DFT results

DFT (PBEsol) run on ScNi2Zn (space group P4/mmm) finished: N(E) within ~0.2 eV of EF = 0.465 states/eV per atom, average Fermi velocity = 4.342 10⁵ m/s, GH = 47.24 GPa, VRH-averaged elastic modulus E = 127.2 GPa, elastic stiffness c11 = 163.9 GPa, elastic stiffness c12 = 136.8 GPa
r2SCAN-L run on Mg2NiAg (space group Fm-3m) finished: heat of formation = -0.11 eV atom⁻¹
PET-OMat-S (machine-learned potential) run on Zr6ZnSb2 (space group P-62m) finished: elastic stiffness c44 = 61.64 GPa, Poisson's ratio (Voigt–Reuss–Hill average) = 0.300, longitudinal sound speed in the polycrystalline material = 4.900 km s⁻¹, speed of sound (shear waves, polycrystal) = 2.618 km s⁻¹, ΘD (elastic) = 310.4 K
MACE-MPA-0 (machine-learned potential) run on InAl5N5Sb (space group Cm) finished: average volume per atom = 14.7 Å³ per atom